Calculated properties

Ca2Sc3Ge2Si2 (P2_1/c) by DFT (PBE) → net moment 0.07 μB per atom
Hg4CdO5 (C2) by hybrid DFT (HSE06) → calculated band gap 1.32 eV
TlCuS (P4/nmm), element: Cu by a learned potential, harmonic, on a structure that the potential relaxed and DFT didn't → lowest optical phonon at Γ (negative if imaginary) by a learned potential 36 cm⁻¹, highest phonon at Γ without the LO shift by a learned potential 270 cm⁻¹, lowest phonon among the waves that double the cell (negative if imaginary) by a learned potential 20 cm⁻¹, most imaginary phonon (negative, or 0 if there is none) by a learned potential 0 cm⁻¹, top of the phonon spectrum by a learned potential 271 cm⁻¹, mean phonon frequency by a learned potential 116 cm⁻¹
CdSi2Te (P2221) by DFT (r2SCAN) → volume 26.9 Å³ per atom
Lu2H2TeSe (P3m1) by DFT (r2SCAN) → energy of formation -1.34 eV per atom
NaLi3TiO4 (Fmm2) by r2SCANh → volume 10.9 Å³ per atom
Zr6Ta4N5 (Amm2) by a learned potential, which relaxed it where DFT didn't → volume, as a learned potential alone relaxes it 14.44 Å³ per atom, formation energy, as a learned potential alone relaxes it -1.243 eV per atom, energy above rivals, as a learned potential alone relaxes it 51 meV per atom
CsRbK2Te6 (Pm), no spin by DFT (r2SCAN) → energy of formation -0.86 eV per atom
Ag2PdBr2Cl4 (Pnnm) by hybrid DFT (HSE06) → calculated band gap 0.48 eV
CsCuF4 (P4/nmm) by DFT (r2SCAN) → net moment 0.00 μB per atom
TlBiP2S6 (P2_1) by DFT (PBE) → density 4.26 g/cm³, energy above competing phases -7 meV/atom, cohesive energy 3.34 eV/atom
MgSiF6 (Fm-3m) by hybrid DFT (HSE06) → calculated band gap 10.04 eV